Computed values

## Al3Nb (space group I4/mmm), K_Al defect, the lowest of the inequivalent sites, rich limits set by the pure elements or spontaneous vacancies, ignoring other compounds
r2SCAN meta-GGA results
remark: not checked against measurements
solution energy of K under Nb-rich conditions, relative to bulk K: 5.02 eV
solution energy of K under Al-rich conditions, relative to bulk K: 5.66 eV

## MoSi2 (space group I4/mmm), Fe_Si defect
optB86b-vdW on r2SCAN geometries results
remark: not checked against measurements; may not be converged with the cell's size
Fe impurity formation energy, referenced to bulk Fe and bulk Si: 2.00 eV

## NiSi2 (space group Fm-3m), interstitial Be
r2SCAN meta-GGA results
remark: not checked against measurements
Be defect formation energy (reference: elemental bulk Be): 2.89 eV

## Al2Au (space group Fm-3m), W_Au defect, rich limits set by the pure elements or spontaneous vacancies, ignoring other compounds
r2SCAN meta-GGA results
remark: not checked against measurements
solution energy of W under Au-rich conditions, relative to bulk W: 3.80 eV
solution energy of W under Al-rich conditions, relative to bulk W: 2.35 eV

## amorphous GeSe2, one CO molecule, at one cell's lowest site, centred 3.29 Å from the nearest atom of the undisturbed glass, closest contact C to Se 3.41 Å
r2SCAN on r2SCAN+rVV10 geometries results
remark: not checked against measurements; a learned potential made the glass
energy of solution from the gas phase (negative if energetically favourable): -0.03 eV

## TiSi (space group Pnma), P trapped at a vacancy of Si, P next to 2 Si and 7 Ti, including the vacancy's formation, P taken from P2 gas, removed Si referred to the pure element
r2SCAN+rVV10 on rescaled r2SCAN geometries results
remark: not checked against measurements
E_sol (no ZPE): -1.63 eV
impurity solution energy after r2SCAN zero-point correction: -1.60 eV

## CTa (space group Fm-3m), Ca_Ta defect, rich limits set by the pure elements or spontaneous vacancies, ignoring other compounds
PBEsol on r2SCAN geometries results
remark: not checked against measurements
solution energy of Ca under Ta-rich conditions, relative to bulk Ca: 0.93 eV
solution energy of Ca under C-rich conditions, relative to bulk Ca: 0.50 eV

## AlN2Ti (space group I41/amd), Ga_Al defect, an ordered alloy
PBEsol on r2SCAN geometries results
remark: not checked against measurements
Ga impurity formation energy, referenced to bulk Ga and bulk Al: 2.68 eV

## NV (space group P-6m2), Sn_N defect
r2SCAN meta-GGA results
remark: not checked against measurements
heat of solution of tin (references: bulk Sn, N2): 12.95 eV

## amorphous SiOₓ (x = 1.5) containing one interstitial Co atom, charge +2, Fermi level at mid-gap, mean over cells' lowest sites
DD-PBE0 on r2SCAN geometries results
remark: not checked against measurements; the glass is a bond-switching model; this method may prefer other sites
solution energy referenced to the isolated Co atom: 1.46 eV

## NbC (space group Fm-3m), F trapped at a vacancy of Nb, F next to 5 Nb and 7 C, host C displaced off the lattice sites, including the vacancy's formation, F taken from F2 gas, removed Nb referred to the pure element
PBEsol on rescaled r2SCAN geometries results
remark: not checked against measurements; the defect's cell may have distorted, which slightly raises its energy
E_sol (no ZPE): 2.81 eV
impurity solution energy after r2SCAN zero-point correction: 2.83 eV

## interstitial Ni atom in densified a-SiO2, charge +2, Fermi level at mid-gap, mean over cells' lowest sites
DD-PBE0 on r2SCAN geometries results
remark: not checked against measurements; the glass is a bond-switching model
solution energy referenced to the isolated Ni atom: -1.69 eV

## an extra Ge atom in amorphous Ni55W45, relaxed from the largest voids, mean over sites
PBEsol on r2SCAN geometries results
remark: not checked against measurements; a learned potential made the glass
solution energy with respect to elemental bulk Ge: -0.35 eV

## IrO2 (space group P42/mnm), Ge_Ir defect
r2SCAN meta-GGA results
remark: not checked against measurements
Ge impurity formation energy, referenced to bulk Ge and bulk Ir: -2.16 eV

## NbSi2 (space group P6222), Co_i defect
PBEsol on r2SCAN geometries results
remark: not checked against measurements
Co defect formation energy (reference: elemental bulk Co): 0.96 eV

## Ni2Si (space group Pnma), W_Ni defect, the lowest of the inequivalent sites
r2SCAN meta-GGA results
remark: not checked against measurements
W impurity formation energy, referenced to bulk W and bulk Ni: 1.55 eV

## AlSc (space group Pm-3m), Ga_Al defect
RPBE on r2SCAN geometries results
remark: not checked against measurements
Ga impurity formation energy, referenced to bulk Ga and bulk Al: -0.22 eV

## NNb (space group P-6m2), Ni_Nb defect
RPBE on r2SCAN geometries results
remark: not checked against measurements
Ni impurity formation energy, referenced to bulk Ni and bulk Nb: 3.21 eV

## B2Ti (space group P6/mmm), Ge_B defect, rich limits set by the pure elements or spontaneous vacancies, ignoring other compounds
r2SCAN meta-GGA results
remark: not checked against measurements; may not be converged with the cell's size
solution energy of Ge under Ti-rich conditions, relative to bulk Ge: 2.82 eV
solution energy of Ge under B-rich conditions, relative to bulk Ge: 4.50 eV

## CHf (space group Fm-3m), Ge_C defect, rich limits set by the pure elements or spontaneous vacancies, ignoring other compounds
optB86b-vdW on r2SCAN geometries results
remark: not checked against measurements
solution energy of Ge under Hf-rich conditions, relative to bulk Ge: 1.92 eV
solution energy of Ge under C-rich conditions, relative to bulk Ge: 3.34 eV

## TaN (space group P-6m2), interstitial I, most stable site, I takes a site of N and pushes that atom out, I next to 4 N and 6 Ta, host N displaced off the lattice sites, I taken from HI with release of H2
PBEsol on rescaled r2SCAN geometries results
remark: not checked against measurements; the small cell strains the interstitial, raising its energy
E_sol (no ZPE): 15.44 eV
impurity solution energy after r2SCAN zero-point correction: 15.49 eV

## RuTi (space group Pm-3m), Re on Ti's site
r2SCAN meta-GGA results
remark: not checked against measurements; may not be converged with the cell's size
Re impurity formation energy, referenced to bulk Re and bulk Ti: 2.59 eV

## Si2Ti (space group Cmcm), P_i defect, most stable site, P taken from PH3 with release of H2
r2SCAN+rVV10 on rescaled r2SCAN geometries results
remark: not checked against measurements; the lowest interstitial has a host atom off its site, which may take a high barrier to reach; in the undisturbed crystal it would dissolve less, bind to vacancies more strongly and perhaps move faster
E_sol (no ZPE): 4.33 eV
impurity solution energy after r2SCAN zero-point correction: 4.14 eV

## interstitial Tl in amorphous Al2O3, charge +2, Fermi level at mid-gap, mean over cells' lowest sites
HSE06 on r2SCAN geometries results
remark: not checked against measurements; a learned potential made the glass; charge or spin leaves the guest in some cells; the glass settled further in some cells
solution energy referenced to the isolated Tl atom: 0.94 eV